DFT results

Crystal & Symmetry & Case & Method & Remark & A$_{iso}$(¹⁷⁷Hf) [MHz] & ¹⁷⁷Hf anisotropic hyperfine parameter b (A∥ = a + 2b) [MHz] \\
\hline
HfO$_{2}$ (hafnium(IV) oxide) & Pca2$_{1}$ & complex formed by Ti on the Hf site and a vacant O site, charge -2, spin 1, on the O site with 4 Hf at a mean 2.18 Å, about C1 symmetry, nucleus: Hf with 6 O at 2.06 to 2.22 Å, 3.21 Å from the atom with the most spin & HSE & hardly checked against measurements for such a metal; the electron may be partly the host's own; the isotropic part lacks core polarization & -6.96 & 0.37 \\